First-principles data

Compound & Symmetry & System & Theory & Remark & Result \\
\hline
gas-phase dissociative electron attachment e⁻ + SiMe3(acac) → SiMe2(acac) + CH3⁻ & - & acac: acetylacetonato & ωB97M-V//ωB97X-D3(BJ) & not checked against measurements & thermochemical threshold energy at 0 K 1.81 eV \\
cyclo[C(CH$_3$)CH$_2$CH$_2$CH$_2$CH]* → cyclo[C(CH$_3$)CH$_2$CH$_2$CHCH]* + H* on Al/Sc-terminated Al$_3$Sc(111) & - & - & rev-vdW-DF2 & not checked against measurements & reaction energy (each species adsorbed separately) -0.11 eV \\
bare (001) face of TiSi$_2$ in the C54 structure (Strukturbericht notation) & - & inhibitor layer of trimethoxy(propyl)silane (bound by Si(nPr)(OMe)3 → SiC5H13O2* + CH3O*), 1.57 nm² cell & optB88-vdW//r2SCAN+rVV10 & r2SCAN+rVV10 missed its lab check on layers' densities and losses; sensitive to the site; the slab has a lower form & reaction energy per added molecule (from 0 to 0.6 per nm²) -2.73 eV; reaction energy per added molecule (from 0.6 to 1.3 per nm²) -2.87 eV; reaction energy per added molecule (from 1.3 to 1.9 per nm²) -1.55 eV \\
CH$_3$NCH$_2$ on the (111) surface of rhodium & - & - & r2SCAN+rVV10//rev-vdW-DF2 & the same calculation in rev-vdW-DF2 missed its lab check on binding energies; the slab's lower magnetic state isn't used & harmonic free energy of adsorption at 10 Pa (200 °C) -0.67 eV; harmonic free energy of adsorption at 10 Pa (300 °C) -0.39 eV; harmonic free energy of adsorption at 10 Pa (400 °C) -0.11 eV \\
process SnH$_2$Br$_2$(g) + e⁻ → SnHBr$_2$(g) + H⁺(g) + 2e⁻ & - & - & B2GP-PLYP-D3(BJ)//ωB97X-D3(BJ) & not checked against measurements & thermochemical threshold energy at 0 K 16.46 eV \\
process ReOF$_3$(g) + e⁻ → ReF$_3$(g) + O⁺(g) + 2e⁻ & - & - & B2GP-PLYP-D3(BJ)//ωB97X-D3(BJ) & not checked against measurements & thermochemical threshold energy at 0 K 20.00 eV \\
In$_2$O$_3$:La (Ia-3, [La] = 9.5×10²⁰ cm⁻³, 3.12% of In sites) & - & periodic array of neutral dopants, site beside 6 O, at the undoped r2SCAN lattice, site symmetry 2, no spin-orbit coupling & r²SCAN & the same calculation in HSE06 missed its lab check; another form is close in energy, and other methods may prefer it & calculated change in the band gap on doping (between the host-like band edges) 0.138 eV \\
alpha-quartz SiO2 & P3221 & P on O's site, charge 0, spin 1/2, about C1 symmetry, nucleus: Si with 3 O at 1.61 to 1.62 Å and 1 P at 2.17 Å, 2.17 Å from the atom with the most spin, mean of 2 alike & DD-PBE0 on HSE06 geometries & the isotropic part lacks core polarization & isotropic ²⁹Si hyperfine coupling a 33.6 MHz; axial ²⁹Si hyperfine coupling b (A∥ = a + 2b) -1.07 MHz \\
wurtzite zinc monoxide & - & P dopant on an O site, in its lowest form at each charge & HSE06 & not checked against measurements & relaxation volume (charge 0) 13.8 Å³; slope of the formation energy with tensile biaxial strain in the (001) plane (charge 0) -137 meV/%; slope of the formation energy with tensile strain under uniaxial stress along [100] (charge 0, minimum over orientations) -54 meV/%; slope of the formation energy with tensile strain under uniaxial stress along [100] (charge 0, maximum over orientations) -31 meV/% \\
HfZrO4 & Pc & N on O's site next to a vacancy of O, an ordered alloy, in its lowest form at each charge & r²SCAN & the supercell may bias an open shell's anisotropy; not checked against measurements & lowest principal value of the elastic dipole (positive if it expands the crystal) (charge 0) -3.2 eV; middle principal value of the elastic dipole (positive if it expands the crystal) (charge 0) 0.8 eV; highest principal value of the elastic dipole (positive if it expands the crystal) (charge 0) 4.3 eV \\
two-atom system of uncharged F and Rb in free space & - & lowest electronic state found, positive if the Rb end is positive & scalar-relativistic r2SCAN & - & dipole moment (0.45 Å apart) 2.68 D; dipole moment (0.5 Å apart) 2.88 D; dipole moment (0.6 Å apart) 2.80 D; dipole moment (0.7 Å apart) 2.10 D; dipole moment (0.8 Å apart) 1.19 D; dipole moment (0.9 Å apart) 0.54 D \\
gaseous ZrCl4(PMe3)⁺ & - & doublet, cation of: tetrachloro(trimethylphosphine)zirconium & ωB97X-D3(BJ) & - & shortest Zr-Cl distance (center to ligand) 2.283 Å; longest Zr-Cl distance (center to ligand) 2.326 Å; Zr-P distance 3.355 Å; smallest Cl-Zr-Cl angle 107 degrees; largest Cl-Zr-Cl angle 112 degrees; smallest Cl-Zr-P angle 68 degrees \\